First-principles data

crystal & symmetry & method & result \\
\hline
C12H8FN3 & P-1 & r2SCAN+rVV10 & elastic constant (C24) -1.2 GPa; elastic constant (C25) -1.0 GPa; elastic constant (C26) -0.8 GPa; elastic constant (C34) 2.3 GPa; elastic constant (C35) -4.5 GPa; elastic constant (C36) -0.4 GPa \\
Sc3AuAl3Si2 & P-62m & r2SCAN meta-GGA & resistivity times mean free path along worst axis 36.3 ×10⁻¹⁶ Ω m² \\
Cs2Np2S5 & Cmce & r2SCAN+rVV10 & energy above hull 8 meV/atom; cohesive energy 4.73 eV/atom; density 6.07 g/cm³; formation energy with spin-orbit coupling -1.746 eV/atom \\
Ta4SiC2P & P-6m2 & r2SCAN meta-GGA & volume 13.6 Å³ per atom \\
NpO2Cl & P2_1/m & HSE06 hybrid DFT & computed band gap 2.89 eV \\
Ba3Ho2Cu2PtO10 & C2/m & r2SCAN meta-GGA & elastic constant (C46) -1.9 GPa \\
Cu2Zn & Cmmm & r2SCAN meta-GGA & interband ε2 (3 eV) 9.6; interband ε2 (5 eV) 5.6 \\
BaCuGa2Si & Imm2 & r2SCAN meta-GGA & absorption of a small sphere in water (400 to 700 nm) 13 μm²/μm³; absorption of a small sphere in water (700 to 1350 nm) 6.7 μm²/μm³ \\